First-principles data

amorphous Ga-Zn-O with Ga:Zn = 1:2, Ga atom (with a share of the trapped electrons; neighbours O at 1.91, 1.93 and 2.00 Å; nearest metal Zn at 2.47 Å; 1.42 Å from the defect) at an O vacancy (charge 0; the missing O was bonded to 1 Ga and 3 Zn; nearest metals Ga at 1.4 Å, Zn at 2.0 Å, Zn at 2.4 Å, Zn at 2.5 Å and Ga at 3.4 Å)
functional: LAK ΔSCF on r²SCAN geometries
remark: not checked against measurements; a learned potential made the glass; includes a lasting rearrangement of the glass
ΔE_B(Ga 2p) with respect to the pristine-film Ga average: -0.66 eV

Nb2O5 glass, one triplet O2 molecule, most stable location in one simulation box, center-to-nearest-atom distance in undisturbed glass: 1.17 Å, shortest O···O contact: 2.67 Å
functional: r²SCAN on r²SCAN+rVV10 geometries
remark: not checked against measurements; a learned potential made the glass; bonds of the glass change; the search can miss sites where the gas takes an electron or reacts; counted from a lower form of the glass
ΔE_sol (free gas → dissolved state, negative if exothermic): 0.20 eV

[Mo(C4H3O6)(OH)(H2O)2] in water, octahedral, triplet, ligand bound by 1 alcohol O and 2 carboxyl O, protonated at alcohol O; ligand, in any protonation state: L-tartrate
functional: ωB97M-V/SMD//B3LYP-D4 with no outer waters
partial charge on Mo from IAO population analysis: 1.71 e
IAO charge on the (2R,3R)-tartrate ligand: -1.74 e
mean IAO charge of the aqua ligands: 0.21 e
sum of IAO atomic charges over the OH ligand: -0.38 e
highest IAO charge on any H atom: 0.450 e
net spin population (α − β) on Mo: 1.88

adsorption of OH on fluorinated wurtzite ZnO(0001) carrying 5.6 bridging F per square nanometre, molecularly adsorbed at 0.92 per nm²
functional: r²SCAN+rVV10
remark: the program warned about an electronic state; a self-trapped state could be lower; the gap nearly closes, so it's sensitive to the cell and method; the slab has an unscreened polarization field
shortest O_ads–Zn_surf bond distance: 2.09 Å
largest adsorption-induced change in O-H bond length: -0.011 Å

Si vacancy (V_Si) near the Al2O3/4H-SiC(0001) interface, 3.3 Å into the 4H-SiC from interface 1, the Si face, (0001), of 4H-SiC against Al2O3, at a site bonded to 4 C, Fermi level at the VBM of 4H-SiC, against Si
functional: HSE
remark: one site in one model; not checked against measurements
defect formation energy E_f for q = -1: 9.50 eV
defect formation energy E_f for q = -2: 11.74 eV
defect formation energy E_f for q = -3: 14.47 eV
defect formation energy E_f for q = -4: 17.75 eV

a free-standing (0001) film of 7 cation layers cut from wurtzite (P63mc) GaN, 2×2 cell, with 3 × (OH⁻ added on the positive face and H⁺ added on the negative face), doped with 1 Y for Ga per 35 Å² cell, dopants in the outermost cation layer at the polarization's negative face
functional: r²SCAN+rVV10
remark: not checked against measurements; sensitive to the arrangement of H
change in E_vac(positive polar face) − E_vac(negative polar face) due to doping: -0.33 eV

β-Si3N4(0001) with 6.0 NH2 and 6.0 NH per nm², reaction Ta-N-H* + TiCl4 → Ta-N-TiCl3* + HCl (next cycle's ligand exchange; following N-H* + TaCl5 → N-TaCl4* + HCl and then N-TaCl4* + NH3 → N-TaCl3(NH2)* + HCl and then N-TaCl3(NH2)* + NH3 → N-TaCl2(NH2)2* + HCl and then N-TaCl2(NH2)2* + NH3 → N-TaCl(NH2)3* + HCl and then N-TaCl(NH2)3* + NH3 → N-Ta(NH2)4* + HCl; the grafted Ta is bonded to one NH of the surface), 1.50 nm² cell
functional: RPBE//r²SCAN+rVV10
remark: r2SCAN+rVV10 missed its lab check on barriers; a higher saddle may lie on the way; the saddle covers only a later part of the step
E_a from the initial state of the path: 0.99 eV
energy of the transition state with respect to the infinitely separated reactants: 0.41 eV
overall E_a (max. rise from any state to a later state, incl. desorption): 0.99 eV

otherwise bare AlSb(110), reaction C2H5* + H* → C2H6(g) (recombinative desorption) at two bonded surface atoms (Al-C2H5 and Sb-H), periodic surface cell, 1.61 nm²
functional: transition-state theory on r²SCAN+rVV10
remark: this method missed its lab check on barriers
decadic logarithm of the kinetic constant for passing over the barrier, k in s⁻¹, at 400 °C: 4.6
decadic logarithm of the kinetic constant for passing over the barrier, k in s⁻¹, at 550 °C: 6.1
decadic logarithm of the kinetic constant for passing over the barrier, k in s⁻¹, at 700 °C: 7.1